DFT results

formula	space group	system	theory	remark	surface energy per unit area [J/m^2]
Pd3Se4	Fd-3m, No. 227	(311) slab	DFT-r2SCAN	-	0.63
Ta2Ni7	C2/m, No. 12	(40-3) slab, without spin polarization	DFT-r2SCAN	-	2.74
LaTa2O6	C2/m, No. 12	(40-3) slab	DFT-r2SCAN	-	0.94
Cu2Al2TeS3	C2, No. 5	(101) slab	DFT-r2SCAN	-	0.53
Sc4V23PdGe24	C2, No. 5	(110) slab	DFT-r2SCAN	-	1.82
Ag3SeF2	P21/c, No. 14	(12-1) slab	r2SCAN+rVV10	perhaps lowered by a distortion	0.49
Zr2Cu	C2/m	(001) surface	DFT-r2SCAN	-	1.83
Cu2InAlSe4	I-4, No. 82	(110) slab	r2SCAN+rVV10	-	0.69
Be15GaSn16P32	P-4	(121) surface	DFT-r2SCAN	-	0.97
Y3Pt4Si4	Immm, No. 71	(105) slab	DFT-r2SCAN	-	1.40
La3Cu2	R-3, No. 148	(3-1-21) slab	DFT-r2SCAN	-	0.84
Ca2Mo3O8	P-1, No. 2	(010) slab	r2SCAN+U+rVV10	-	1.07